DFT results

Within r2SCAN meta-GGA, N on O's site next to Sn on Ga's site in beta-Ga2O3 in C2/m (in its lowest form at each charge) (remark: its two charges lie on unlike sites or axes; not checked against measurements) is found to have a (1+/0) level relative to the valence band maximum of 0.98 eV, a pressure dependence of the (+1/0) level above EV, d(ET − EV)/dP of 5 meV/GPa and a pressure coefficient of the energy separation from the (+1/0) level up to the CBM of 40 meV/GPa.
Within HSE06 band edges on the r2SCAN+rVV10 line-up, FE PbZr₀.₅Ti₀.₅O₃ (tetragonal, P4mm, (001) orientation) between the Ir-terminated faces of two IrAl(001) electrodes shorted together (16 cation planes thick, ending in (Zr,Ti)O2 below and PbO above, ordered alloy, CsCl-type IrAl strained to fit the film, abrupt single-domain model, polarized away from the top interface) (remark: this method missed its lab check; the electrode is strained by up to 5.7%; carriers spilled into the film in r2SCAN+rVV10, so barriers and fields reflect a pinned band edge, not the interface) is found to have an electron SBH at the interface on the tail side of the polarization vector of 1.55 eV, an n-type Schottky barrier with polarisation pointing towards the interface of 0.06 eV, a hole injection barrier at the electrode from which the polarization points away of 2.00 eV and a depth of the valence-band maximum below the electrode Fermi level (P toward the interface) of 3.49 eV.
Within ωB97M-V/SMD//B3LYP-D4, the aqueous cleavage of the Ta-O bond of TaO(OH)2-OTaO(OH)2 (a cluster model of Ta2O5) by HF2⁻ (4 further explicit waters, etchant at 1 mol/L, an alternative to the lowest path found, a path on which the metal first binds the new group) (remark: this method missed its lab check; rough, as a constrained structure stands in for a saddle; the metal has fewer neighbors than in many solids, so may react far more easily than its film; the metal may hold too few waters; ωB97M-V's barriers on metals are below measured ones; forms with a further bridge, which can be much lower, were left out) is found to have a Gibbs free energy of activation ΔG‡ at 25 °C for the greatest climb from the reactants or any previously reached minimum of 66.7 kJ/mol.
N₂H₄(ad) on an Ir(111) slab preloaded with 1.9 acac ligands per nm² (1.61 nm² cell, acac: acetylacetonate) was studied in r2SCAN+rVV10//rev-vdW-DF2 (remark: the same calculation in rev-vdW-DF2 missed its lab check on clean surfaces), where its binding energy to the surface (negative if bound) equals -1.81 eV.
Within RPBE ΔSCF on r2SCAN+rVV10 geometries, a Co atom (bonded to 3 C and Co, and to Rh of the surface) of intact adsorbed dicobalt hexacarbonyl tert-butylacetylene on bare Rh(111) (coverage 1.01 per nm²) (remark: its lab check passed, but had no case like this; partly dissociated, with a bond stretched by over 18%; its calibration, in a metal, may not carry over; at best metastable, as a reacted form is lower; less sure for a transition metal in a compound) is found to have a Co 2p3/2 core-level binding energy relative to EF (calibrated against one experimental peak) of 778.73 eV.
the protolytic cleavage of a ligand from VCl₄ by HN(CH₃)₂ yielding V(N(CH₃)₂)Cl₃ and HCl in the gas phase was studied in transition-state theory with Eckart tunneling on PBE0-D3(BJ)//ωB97X-D3(BJ) (remark: the same calculation in ωB97M-V missed its lab check on rates), where its log₁₀[k∞(100 °C)/(cm³ molec⁻¹ s⁻¹)] equals -16.1, its log₁₀[k∞(200 °C)/(cm³ molec⁻¹ s⁻¹)] equals -15.7, its log₁₀[k∞(300 °C)/(cm³ molec⁻¹ s⁻¹)] equals -15.4 and its log₁₀[k∞(400 °C)/(cm³ molec⁻¹ s⁻¹)] equals -15.1.
Within ωB97X-D3(BJ), the reactant complex of the gas-phase ligand exchange Ru(CH3)Cp(CO)2 + AlCl3 → RuCpCl(CO)2 + Al(CH3)Cl2 (singlet) is found to have an aluminum–carbon distance for the bond that the reaction forms of 4.21 Å and a Mayer bond order for the aluminum–carbon bond established in the course of the reaction of 0.00.
Within PBEsol ΔSCF on r2SCAN+rVV10 geometries, a surface Ti atom (bonded to 5 O, and to O of the adsorbate; 1.5 Å below the adsorbate-free surface's top heavy atom) beside the adsorbed product of the step O-TiBr3* + H2O → O-TiBr2(OH)* + HBr (earlier: TiBr4 binds at O-H and loses Br as HBr) on hydroxylated anatase TiO₂ (001) facet with 4.7 singly coordinated OH groups per nm² (at a coverage of 0.78/nm²) (remark: its lab check passed, but had no case like this; the real surface's full reconstruction is left out; its calibration, in a metal, may not carry over; the product may have lower forms; less sure, as electrons probably drifted into a level that the hole pulls down; less sure for a transition metal in a compound) is found to have an EB(Ti 2p3/2) (adsorbate-free surface E_vac = 0, calibrated to one experimental line) of 463.09 eV.